Calculated properties

- Ca2Ga3 (Fdd2), species: P S: DFT (r2SCAN) energy given off on taking up solid P 2.81 eV per P atom, relative mass increase Δm/m_0 for the first P uptake step 2.7 %, negative of the reaction energy (−ΔE_r) with solid S 4.59 eV per S atom, relative mass increase Δm/m_0 for the first S uptake step 2.8 %